First-principles data

| Crystal | Symmetry | Case | Functional | Remark | Result |
|---|---|---|---|---|---|
| Nb<sub>3</sub>Mn<sub>8</sub>Al | P3m1, No. 156 | (0001) plane strained biaxially by -3% | DFT-PBE | doubtful | E<sub>strain</sub> 27.76 meV/atom |
| Ga<sub>3</sub>PSb<sub>2</sub> | Imm2, No. 44 | - | SevenNet-l3i5 (machine-learned potential) | without LO-TO splitting | highest Γ-point phonon frequency 311 cm-1 |